First-principles data

Crystal, Symmetry, Theory, Result
Bi2MgS4, "R-3m, No. 166", r2SCAN+rVV10, mean Bader basin volume (Mg) 6.0 Å³; mean Bader basin volume (Bi) 21.8 Å³; mean Bader basin volume (S) 29.2 Å³
Ca2InF7, "P2_1/c, No. 14", DFT-r2SCAN, mean Bader basin volume (Ca) 11.4 Å³; mean Bader basin volume (In) 10.7 Å³; mean Bader basin volume (F) 12.9 Å³
Sc2Ni4AlGe3, "P-4m2, No. 115", DFT-r2SCAN, mean Bader basin volume (Sc) 11.4 Å³; mean Bader basin volume (Ni) 15.9 Å³; mean Bader basin volume (Al) 6.9 Å³; mean Bader basin volume (Ge) 17.9 Å³
Ag2SbSe2S, "Cmc2_1, No. 36", r2SCAN+rVV10, mean Bader basin volume (Ag) 21.3 Å³; mean Bader basin volume (Sb) 24.6 Å³; mean Bader basin volume (Se) 27.2 Å³; mean Bader basin volume (S) 25.7 Å³
FrUI6, "C2, No. 5", r2SCAN+U, mean Bader basin volume (Fr) 48.4 Å³; mean Bader basin volume (U) 20.7 Å³; mean Bader basin volume (I) 55.5 Å³
RbV5Se8, "C2/m, No. 12", DFT-r2SCAN, mean Bader basin volume (Rb) 26.7 Å³; mean Bader basin volume (V) 10.6 Å³; mean Bader basin volume (Se) 28.1 Å³
C10H13O11Pr, "P-1, No. 2", r2SCAN+rVV10, mean Bader basin volume (Pr) 16.4 Å³; mean Bader basin volume (H) 3.4 Å³; mean Bader basin volume (C) 8.5 Å³; mean Bader basin volume (O) 15.9 Å³
La3Au4Zn7, "C2/m, No. 12", DFT-r2SCAN, mean Bader basin volume (La) 21.6 Å³; mean Bader basin volume (Au) 25.8 Å³; mean Bader basin volume (Zn) 16.1 Å³